tetragonal C3La2Ni5 (space group P4/mbm, tetragonal), (001) surface, terminated by half a plane of La2Ni over Ni4C3 by r²SCAN → outer atoms move out from slab middle (La) -0.16 Å, outer atoms move out from slab middle (Ni) -0.35 Å
monoclinic CoDy2Ge2 (space group C2/m, monoclinic), (20-1) surface, terminated by Dy over DyGe by r²SCAN → outer atoms move out from slab middle (Dy) -0.14 Å
orthorhombic LiN3Si2 (space group Cmc21, orthorhombic), Si_Li defect by r²SCAN with HSE06 band edges → transition level above valence band (+3/+2) 2.71 eV, transition level below conduction band (+3/+2) 3.80 eV, transition level above valence band (+2/+1) 2.83 eV, transition level below conduction band (+2/+1) 3.68 eV, transition level above valence band (+1/0) 3.83 eV, transition level below conduction band (+1/0) 2.67 eV
rhombohedral Ba3O9Sc4 (space group R-3m, rhombohedral), Sc_Ba defect, site 6c at 0 0 0.42 by r²SCAN with HSE06 band edges → zero phonon line (hole capture at charge 0) 4.00 eV, relaxation energy (hole capture at charge 0) 1.32 eV, mean phonon energy (hole capture at charge 0) 36 meV, classical barrier to nonradiative capture (hole capture at charge 0) 1.35 eV, emission peak if radiative (hole capture at charge 0) 2.67 eV, emission width at 300 K (hole capture at charge 0) 0.66 eV
orthorhombic As6Ca5Sn2 (space group Pbam, orthorhombic), Sb_Sn defect by DD-RSH-CAM → transition level above valence band (+1/0) 0.66 eV, transition level below conduction band (+1/0) 0.17 eV
monoclinic hafnium tetraiodide (space group C2/c, monoclinic), Ho_Hf defect by HSE06 (remark: further charges may be stable; 4f levels left out) → transition level above valence band (+1/0) 0.27 eV, transition level below conduction band (+1/0) 2.59 eV, transition level above valence band (0/-1) 0.69 eV, transition level below conduction band (0/-1) 2.17 eV
baddeleyite-type hafnium oxide, (N_O–Y_Hf) defect complex by HSE06 (remark: shallow levels aren't counted) → lowest stable charge -2 e
orthorhombic GeTe4Zr (space group Cmc21, orthorhombic), Br_Te defect, site 4a at 0 0.22 0.42, in the growth that favours it most by r²SCAN+rVV10 with HSE06 band edges → formation energy with Fermi level in mid gap 0.67 eV